compound	symmetry	theory	remark	result
LaRh2B2O	I4/mmm	r2SCAN+D3(BJ)-ATM	-	theoretical bandgap 0.00 eV
ordered Mg0.2Cd0.8Se0.4Te0.6	R3m	AM05	-	electron band mass 0.08 mₑ
CuGa3P2S2	P-4m2	HSE06	without LO-TO splitting	top zone-centre optical mode 396 cm⁻¹
SrFe2S4	I4/m	PBEsol	without LO-TO splitting	top zone-centre optical mode 434 cm⁻¹